C16H20BrN [P21] | r²SCAN+rVV10 | nearest-neighbour bond length d(C–H) 1.08 angstrom | nearest-neighbour bond length d(C–N) 1.29 angstrom | shortest C–C bond length 1.38 angstrom | nearest-neighbour bond length d(C–Br) 1.91 angstrom
Tm3Ni6Ga2 [Im-3m] | r²SCAN | nearest-neighbour bond length d(Ni–Ga) 2.43 angstrom | nearest-neighbour bond length d(Tm–Ni) 2.71 angstrom
EuBr2 [P4/n] | r²SCAN+rVV10 | nearest-neighbour bond length d(Eu–Br) 3.06 angstrom
beta-Er(BH4)3 | r²SCAN | nearest-neighbour bond length d(B–H) 1.22 angstrom | nearest-neighbour bond length d(Er–H) 2.28 angstrom
TlSn2Cl6 [C2/m] | r²SCAN+rVV10 | nearest-neighbour bond length d(Sn–Cl) 2.47 angstrom | nearest-neighbour bond length d(Tl–Cl) 3.16 angstrom
Y3Co4Ga2 [C2/m] | r²SCAN | shortest Co–Co bond length 2.37 angstrom | nearest-neighbour bond length d(Co–Ga) 2.43 angstrom | nearest-neighbour bond length d(Y–Co) 2.67 angstrom
Eu3TaO6 [R-3] | r²SCAN | nearest-neighbour bond length d(Ta–O) 2.00 angstrom | nearest-neighbour bond length d(Eu–O) 2.37 angstrom
La8PSe4S3 [R-3m] | r²SCAN+rVV10 | nearest-neighbour bond length d(La–P) 2.92 angstrom | nearest-neighbour bond length d(La–S) 2.93 angstrom | nearest-neighbour bond length d(La–Se) 3.07 angstrom
TiNb2Ir [Ama2] | r²SCAN | nearest-neighbour bond length d(Ti–Nb) 2.54 angstrom | shortest Nb–Nb bond length 2.55 angstrom | nearest-neighbour bond length d(Nb–Ir) 2.83 angstrom
Fr2TmAgCl6 [Fm-3m] | r²SCAN+rVV10 | nearest-neighbour bond length d(Tm–Cl) 2.58 angstrom | nearest-neighbour bond length d(Ag–Cl) 2.72 angstrom | nearest-neighbour bond length d(Fr–Cl) 3.75 angstrom
Sm3TiSb5 [P63/mcm] | r²SCAN+rVV10 | nearest-neighbour bond length d(Ti–Sb) 2.84 angstrom | shortest Sb–Sb bond length 3.08 angstrom | nearest-neighbour bond length d(Sm–Sb) 3.14 angstrom
CaPuTi2O6 [Pc] | r²SCAN+U | nearest-neighbour bond length d(Ti–O) 1.95 angstrom | nearest-neighbour bond length d(Pu–O) 2.34 angstrom | nearest-neighbour bond length d(Ca–O) 2.36 angstrom
C19H7BF10O [P-1] | r²SCAN+rVV10 | nearest-neighbour bond length d(C–H) 1.08 angstrom | nearest-neighbour bond length d(C–F) 1.33 angstrom | nearest-neighbour bond length d(B–O) 1.34 angstrom | shortest C–C bond length 1.38 angstrom
NaTlPuCl6 [P-31c] | r²SCAN+U | nearest-neighbour bond length d(Pu–Cl) 2.61 angstrom | nearest-neighbour bond length d(Na–Cl) 2.80 angstrom | nearest-neighbour bond length d(Tl–Cl) 3.20 angstrom
Sr3MgZn8 [R3m] | r²SCAN | shortest Zn–Zn bond length 2.74 angstrom | nearest-neighbour bond length d(Mg–Zn) 3.14 angstrom | nearest-neighbour bond length d(Sr–Zn) 3.21 angstrom
Na2PdH2F8 [C2/m] | r²SCAN | nearest-neighbour bond length d(H–F) 0.96 angstrom | nearest-neighbour bond length d(Pd–F) 1.92 angstrom | nearest-neighbour bond length d(Na–F) 2.34 angstrom
C20H16F8I4O4 [P-1] | r²SCAN+rVV10 | nearest-neighbour bond length d(C–H) 1.09 angstrom | nearest-neighbour bond length d(C–F) 1.33 angstrom | shortest C–C bond length 1.38 angstrom | nearest-neighbour bond length d(C–O) 1.42 angstrom | nearest-neighbour bond length d(C–I) 2.09 angstrom
Tl3Al2F9 [R-3c] | r²SCAN | nearest-neighbour bond length d(Al–F) 1.74 angstrom | nearest-neighbour bond length d(Tl–F) 2.89 angstrom
Ca2Hg [Pnma] | r²SCAN | nearest-neighbour bond length d(Ca–Hg) 3.16 angstrom
Y(SeO3)F [P-1] | r²SCAN | nearest-neighbour bond length d(Se–O) 1.67 angstrom | nearest-neighbour bond length d(Y–F) 2.19 angstrom
Zr6Ir7Al16 [Fm-3m] | r²SCAN | nearest-neighbour bond length d(Ir–Al) 2.51 angstrom | nearest-neighbour bond length d(Zr–Al) 2.86 angstrom
La2Mg12In7 [P-3] | r²SCAN | nearest-neighbour bond length d(Mg–In) 2.89 angstrom | nearest-neighbour bond length d(La–In) 3.43 angstrom
Cu2AsSe3 [Fdd2] | r²SCAN | nearest-neighbour bond length d(Cu–Se) 2.36 angstrom | nearest-neighbour bond length d(As–Se) 2.41 angstrom
Ti2Nb2VB6 [Cmmm] | r²SCAN | shortest B–B bond length 1.72 angstrom | nearest-neighbour bond length d(Ti–B) 2.30 angstrom | nearest-neighbour bond length d(Nb–B) 2.37 angstrom | nearest-neighbour bond length d(V–B) 2.39 angstrom
NiTh6Cl15 [Im-3m] | r²SCAN+rVV10 | nearest-neighbour bond length d(Ni–Th) 2.75 angstrom | nearest-neighbour bond length d(Th–Cl) 2.79 angstrom
CuCr4VSe8 [F-43m] | r²SCAN | nearest-neighbour bond length d(Cu–Se) 2.42 angstrom | nearest-neighbour bond length d(V–Se) 2.43 angstrom | nearest-neighbour bond length d(Cr–Se) 2.51 angstrom
Ca5FeO6 [C2/m] | r²SCAN+U | nearest-neighbour bond length d(Fe–O) 2.16 angstrom | nearest-neighbour bond length d(Ca–O) 2.33 angstrom
Y4Au2O [P21/m] | r²SCAN | nearest-neighbour bond length d(Y–O) 2.19 angstrom | nearest-neighbour bond length d(Y–Au) 2.93 angstrom
Ba2Pd4AuGa3 [P-4m2] | r²SCAN | nearest-neighbour bond length d(Pd–Ga) 2.55 angstrom | nearest-neighbour bond length d(Pd–Au) 2.72 angstrom | nearest-neighbour bond length d(Ba–Pd) 3.40 angstrom
perovskite SmScO3 | r²SCAN | nearest-neighbour bond length d(Sc–O) 2.09 angstrom | nearest-neighbour bond length d(Sm–O) 2.29 angstrom
C11H11CuN3O8 [P-1] | r²SCAN+rVV10 | nearest-neighbour bond length d(O–H) 0.98 angstrom | nearest-neighbour bond length d(N–H) 1.05 angstrom | nearest-neighbour bond length d(C–H) 1.08 angstrom | nearest-neighbour bond length d(O–N) 1.23 angstrom | nearest-neighbour bond length d(C–O) 1.24 angstrom | nearest-neighbour bond length d(C–N) 1.32 angstrom
TaPd5Pt2 [Pbam] | r²SCAN | nearest-neighbour bond length d(Ta–Pd) 2.72 angstrom | nearest-neighbour bond length d(Ta–Pt) 2.72 angstrom | nearest-neighbour bond length d(Pd–Pt) 2.73 angstrom